Task: estimate the HSEsol result for Na3Cu3P2Se2S6 (P1) (remark: doubtful: it includes the strain energy of another functional's geometry).
Answer: Na₃Cu₃P₂S₈–Na₃Cu₃P₂Se₈ mixing energy (P1 endmembers as reference) 1.836 meV/atom

Task: estimate the HSE06 result for a (001) surface slab of ThC (~8 Å thick, outermost Th replaced by Zr).
Answer: E_vac − EF 4.44 eV

Q: What does PBEsol give for a trigonal Rb₂LiTiCl₆(10-10) slab (P-3m1) (film 18.1 angstroms in thickness)?
A: The surface energy γ is 0.11 J/m².

Task: estimate the r²SCAN+SOC result for a tetragonal Ta₅Mo(110) slab (P4/mmm) (film 4.6 angstroms in thickness).
Answer: E_vac − EF 4.65 eV